Simulation summary

- AlGa3N3P (Cm): PET-MAD-S 1.6 (machine-learned potential) formation energy -0.6 eV/atom
- YAu2Sn (I4/mmm): PET-MAD-S 1.6 (machine-learned potential) formation energy -0.7 eV/atom
- PtNi3Si2 (P4mm): MACE-MPA-0 (machine-learned potential) formation energy -0.5 eV/atom
- Mo2Pt3Ni (P-6m2): LDA formation energy -0.1 eV/atom